Calculated properties

- NH2/NH-terminated amorphous Si3N4 (4.3 NH2/nm², 4.3 NH/nm²), reaction N-H* + MoCl5 → N-MoCl4* + HCl at a full inhibitor layer of HCOOH (bound by HCOOH + NH2* → CHO2* + NH3; 4.3 per nm²), 1.16 nm² surface unit cell, gas-phase pressure of 10 Pa: transition-state theory on rev-vdW-DF2//r²SCAN+rVV10 (remark: not checked against measurements; its edge-sharing tetrahedra may be unusually reactive; one patch of a glass that a learned potential made; the slab has a lower form; with estimated vibrations) Arrhenius activation energy of the reaction from the adsorbed state at 400 °C 1.18 eV, log10 k_fwd (k_fwd in s⁻¹, adsorbed reactant) at 400 °C 4.4, log10 of the reverse rate constant in s⁻¹ at 400 °C 5.9, base-10 logarithm of the reactive sticking coefficient, 400 °C -6.4